Crystal	Symmetry	Case	Functional	Remark	Result
a-In–Ga–Zn–O with cation ratio In:Ga:Zn = 1:4:1	-	Ga atom (bonded to 4 O at 1.83 to 1.85 Å), defect-free, quenched sample 7	HSE06 on r²SCAN geometries	such values missed their lab check; a learned potential made the glass	nuclear quadrupole coupling constant C_Q of ⁷¹Ga 16.6 MHz
regular Si-Si bond with added Cl near the interface of Si$_4$O$_5$N$_2$ on Si(001)	-	1.0 Å into the Si from interface 1	HISS	one site in one model; the passivant doesn't stay bonded at the defect; the same calculation in HSE06 missed its lab check	(+1/-1) charge transition level above the Si VBM 0.84 eV
HfZrO4	Pc	C on O's site next to Ga on Hf's site, polar orthorhombic phase, Hf and Zr in alternate (001) planes, charge +1, at a 4-fold site of O, C1 symmetry	PBEsol at r²SCAN's lattice	-	interatomic distance d_C–O from the defect C, averaged over 2 adjacent O atoms 1.462 Å
palladium silicide (Pd$_2$Si)	P-62m	vacancy-assisted iron migration, on Pd's site, paired with a vacancy of Pd	r²SCAN	this method missed its lab check; a lower path may be missing	diffusion activation energy at constant vacancy concentration 0.90 eV
interstitial-type O defect near the boundary of non-crystalline ZrO$_2$ on non-crystalline Al$_2$O$_3$	-	4.9 Å into the amorphous Al2O3 from interface 1, bonded to 2 Al + 1 O at charge +2, bonded to 4 Al at charge -2	r²SCAN	one site in one model; one charge is only metastable; the glass itself may hold the carrier; the same calculation in HSE06 missed its lab check	defect level (+1/0) above E$_V$ of a-ZrO$_2$ 0.14 eV
Mg-substituted GaSb (F-43m, 1.56% Mg occupancy on the Ga site, 2.7×10²⁰ cm⁻³)	-	periodic array of neutral dopants, at the undoped r2SCAN+rVV10 lattice, no spin-orbit coupling	r²SCAN	the same calculation in HSE06 missed its lab check	calculated Δ(E$_C$ − E$_V$) of the pristine host with the same density p of jellium-compensated holes 0.000 eV; shift of the absorption edge to higher energy in the dopant-free host with the same number of holes in jellium 0.308 eV; hole optical effective mass (undoped host, same hole concentration, jellium background) 0.305 m₀; unscreened plasma energy of the undoped host at the same hole concentration with a jellium background 1.12 eV
clean NiSi(010) slab (Miller indices referred to the Pnma cell with b shortest)	-	C atom (bonded to 3 H and N; one of 3 alike) of intact adsorbed NMe3, coverage 0.89 per nm²	PBEsol ΔSCF on r²SCAN+rVV10 geometries	not checked against measurements; the thin slab distorts; the surface is metastable, as it has a lower form	core-level C 1s binding-energy shift (relative to C bonded to 3 H and N in gaseous NMe3, after adding the adsorbate-free surface's work function) -0.36 eV
CHOH on CH$_2$CHCH$_2$-precovered Rh(211) (2.8 CH$_2$CHCH$_2$/nm²)	-	1.07 nm² cell	RPBE//rev-vdW-DF2	the same calculation in rev-vdW-DF2 missed its lab check on clean surfaces	formation energy E$_f$ with respect to gaseous CH$_4$, H$_2$O and H$_2$ 2.13 eV
B-O bond-breaking reaction in wet etching of borosilicate glass (modeled as a B(OH)$_2$-OSi(OH)$_3$ cluster) by aqueous OH⁻	-	4 further explicit waters, etchant at 1 mol/L, associative path	ωB97M-V/SMD//B3LYP-D4	this method missed its lab check	ΔG‡(25 °C, largest rise from reactants or any earlier minimum) 40.8 kJ/mol; log10 of the Eyring rate constant per bond (s⁻¹) at 25 °C and 1 M etchant 5.7
P substituting for Cu in amorphous Cu$_{50}$Zr$_{50}$	-	mean over sites	RPBE on r²SCAN geometries	not checked against measurements; a learned potential made the glass	energy of substitution with P and Cu chemical potentials taken from the bulk elements -2.22 eV
amorphous InGaZnO$_4$ quenched at 270 K/ps	-	O atom (bonded to 2 In and 1 Zn; 3.45 Å from the defect) at an O vacancy with one H 3.5 Å away (charge -1; as H on metal; the missing O was bonded to 1 In and 3 Zn; the metals nearest to the vacant site are In at 1.6 Å, In at 1.8 Å, Zn at 2.0 Å, Zn at 3.6 Å and In at 3.9 Å)	HSE06 on r²SCAN geometries	such values missed their lab check; a learned potential made the glass; metals trap two of the electrons, and in HSE06 such forms are almost never as stable as charge +1; includes a lasting rearrangement of the glass	¹⁷O quadrupolar coupling constant C_Q 3.80 MHz
gas-phase protolysis Ti(N(CH3)2)2Cl2 + HCl → Ti(N(CH3)2)Cl3 + HN(CH3)2	-	-	ωB97M-V//ωB97X-D3(BJ)	this method missed its lab check on activation energies	activation enthalpy at 298 K relative to the separated reactants on the singlet surface -11.0 kJ/mol